DFT results

DFT-PBEsol run on Mg4ZnCdO6 (space group Pm) finished: arithmetic mean of the Voigt and Reuss shear moduli = 88.86 GPa, isotropic Young's modulus in the Voigt–Reuss–Hill (VRH) scheme = 224.4 GPa, max. Γ phonon freq. (computed cell) = 595.0 cm⁻¹, alloy formation enthalpy from the P21/m parent compounds Mg2ZnO3 and Mg2CdO3 = 14.27 meV/atom, Hill-averaged Poisson ratio = 0.263, polycrystalline P-wave velocity = 7.352 km s⁻¹
PET-MAD-S 1.6 (machine-learned potential) run on La7RuPdTe2 (space group Cm) finished: arithmetic mean of the Voigt and Reuss shear moduli = 10.32 GPa, isotropic Young's modulus in the Voigt–Reuss–Hill (VRH) scheme = 28.64 GPa, Hill-averaged Poisson ratio = 0.388
PET-OMat-S (machine-learned potential) run on ordered Zn0.5Cd0.5S0.25Se0.25Te0.5 (space group Pm) finished: arithmetic mean of the Voigt and Reuss shear moduli = 18.58 GPa, isotropic Young's modulus in the Voigt–Reuss–Hill (VRH) scheme = 48.89 GPa, max. Γ phonon freq. (computed cell) = 271.6 cm⁻¹, alloy formation enthalpy from the R3m parent compounds Cd4SSeTe2 and Zn4SSeTe2 = 11.59 meV/atom, Hill-averaged Poisson ratio = 0.316, polycrystalline P-wave velocity = 3.636 km s⁻¹
DFT (LDA) run on Ga3AlN2P2 (space group Cmm2) finished: arithmetic mean of the Voigt and Reuss shear moduli = 68.01 GPa, isotropic Young's modulus in the Voigt–Reuss–Hill (VRH) scheme = 173.1 GPa, Hill-averaged Poisson ratio = 0.273, hardness (Vickers, empirical estimate) = 10.27 GPa, polycrystalline P-wave velocity = 6.915 km s⁻¹, polycrystalline transverse sound velocity = 3.866 km s⁻¹
DFT (LDA) run on ordered InSb0.75P0.25 (space group P-43m) (remark: doubtful) finished: arithmetic mean of the Voigt and Reuss shear moduli = 19.07 GPa, isotropic Young's modulus in the Voigt–Reuss–Hill (VRH) scheme = 51.01 GPa, max. Γ phonon freq. (computed cell) = 281.6 cm⁻¹, Hill-averaged Poisson ratio = 0.337, hardness (Vickers, empirical estimate) = 2.880 GPa, polycrystalline P-wave velocity = 3.708 km s⁻¹
PET-OMat-S+D3(BJ) (machine-learned potential) run on In2PBr (space group Pmn21) finished: arithmetic mean of the Voigt and Reuss shear moduli = 11.46 GPa, isotropic Young's modulus in the Voigt–Reuss–Hill (VRH) scheme = 28.49 GPa, Hill-averaged Poisson ratio = 0.243
PET-OMat-S (machine-learned potential) run on CoCu2 (space group I4/mmm) finished: arithmetic mean of the Voigt and Reuss shear moduli = 54.82 GPa, isotropic Young's modulus in the Voigt–Reuss–Hill (VRH) scheme = 147.6 GPa, C11 = 275.9 GPa, C12 = 78.78 GPa, C13 = 132.9 GPa, C33 = 201.7 GPa
DFT (r2SCAN) run on ordered Sc0.5In0.5N (space group P3m1) finished: arithmetic mean of the Voigt and Reuss shear moduli = 50.66 GPa, isotropic Young's modulus in the Voigt–Reuss–Hill (VRH) scheme = 135.9 GPa, C11 = 231.4 GPa, C12 = 124.8 GPa
MACE-MPA-0 (machine-learned potential) run on ordered Sn0.25Ge0.75O2 (space group C2) finished: arithmetic mean of the Voigt and Reuss shear moduli = 20.82 GPa, isotropic Young's modulus in the Voigt–Reuss–Hill (VRH) scheme = 44.18 GPa
SevenNet-l3i5 (machine-learned potential) run on Ba2CaPbO (space group P4/mmm) finished: arithmetic mean of the Voigt and Reuss shear moduli = 17.41 GPa, isotropic Young's modulus in the Voigt–Reuss–Hill (VRH) scheme = 44.96 GPa, max. Γ phonon freq. (computed cell) = 175.5 cm⁻¹
PET-OMAD-S+D3(BJ) (machine-learned potential) run on In2SeS (space group R3m) finished: arithmetic mean of the Voigt and Reuss shear moduli = 18.95 GPa, isotropic Young's modulus in the Voigt–Reuss–Hill (VRH) scheme = 48.32 GPa, C11 = 73.29 GPa, C12 = 26.19 GPa, C13 = 17.81 GPa, C33 = 56.40 GPa
DFT-PBEsol run on TiWO5 (space group Pmn21) finished: arithmetic mean of the Voigt and Reuss shear moduli = 53.64 GPa, isotropic Young's modulus in the Voigt–Reuss–Hill (VRH) scheme = 144.0 GPa, Hill-averaged Poisson ratio = 0.342, polycrystalline P-wave velocity = 6.284 km s⁻¹, polycrystalline transverse sound velocity = 3.079 km s⁻¹
PET-OMAD-S (machine-learned potential) run on Ru2GeSi (space group Pmn21) finished: arithmetic mean of the Voigt and Reuss shear moduli = 102.8 GPa, isotropic Young's modulus in the Voigt–Reuss–Hill (VRH) scheme = 265.8 GPa
PET-MAD-S 1.6+D3(BJ) (machine-learned potential) run on ordered MgS0.25Se0.25Te0.5 (space group Pmm2) finished: arithmetic mean of the Voigt and Reuss shear moduli = 16.42 GPa, isotropic Young's modulus in the Voigt–Reuss–Hill (VRH) scheme = 43.87 GPa, max. Γ phonon freq. (computed cell) = 336.1 cm⁻¹
PET-OMat-S (machine-learned potential) run on diamond cubic Si (space group Fd-3m) finished: arithmetic mean of the Voigt and Reuss shear moduli = 59.77 GPa, isotropic Young's modulus in the Voigt–Reuss–Hill (VRH) scheme = 145.8 GPa, C11 = 147.2 GPa, C12 = 56.18 GPa, C44 = 71.71 GPa, Hill-averaged Poisson ratio = 0.219 [observed: shear modulus = 63.7 GPa (diamond cubic, 300 K, square root of c44(c11-c12)/2 from single-crystal constants), Young's modulus = 163 GPa, C11 = 167.5 GPa (diamond), C12 = 63.9 GPa (diamond, 300 K), C44 = 79 GPa (298 K), Poisson's ratio = 0.22 (298 K)]
PET-MAD-S 1.6 (machine-learned potential) run on Ti4NbRuC3N3 (space group Pm) finished: arithmetic mean of the Voigt and Reuss shear moduli = 141.1 GPa, isotropic Young's modulus in the Voigt–Reuss–Hill (VRH) scheme = 354.7 GPa, max. Γ phonon freq. (computed cell) = 711.2 cm⁻¹, alloy formation enthalpy from the Pm parent compounds Ti4Nb2C3N3 and Ti4Ru2C3N3 = -23.80 meV/atom, Hill-averaged Poisson ratio = 0.257, polycrystalline P-wave velocity = 8.256 km s⁻¹